Crystal  System  Theory  Remark  Bond-averaged F-Al ICOHP for added F atoms with Al coordination number 2 [eV]  Average F–Al ICOBI of added F atoms coordinated to 2 Al
initially bare amorphous Al2O3, after replacing 5.4 O per nm² by 2 F each  1.11 nm² cell  r²SCAN+rVV10  a rebuilt layer, which a real surface needn't reach; from a provisional projection; one patch of a glass that a learned potential made; the slab may be too thin  -5.17  0.37